Simulation summary

According to r2SCAN+rVV10, monoclinic K2CaUSe4 [No. 10] has an n-type DOS effective mass of 3.3 mₑ, an effective density of states in the conduction band at room temperature of 1.5e+20 per cm³, a CB1–CB2 separation within the CBM spin channel of 0.18 eV, a separation between the spin-up and spin-down conduction band minima of 0.93 eV, a hole effective mass of 1.7 mₑ and a density-of-states mass m_d* for holes of 2.3 mₑ. According to r2SCAN+rVV10, UTa2OS6Cl6 [P-1] has an effective mass m_n* for electrons 3° away from the a axis of 11 mₑ. According to r²SCAN, hexagonal BaAg2 [No. 191] has a C11 of 69.2 GPa, a C12 of 38.3 GPa, a C13 of 24.3 GPa, a C33 of 39.9 GPa and a C44 of 18.5 GPa. According to r2SCAN+U, orthorhombic SrMnF4 [No. 36] has a CBM effective mass of 0.61 mₑ.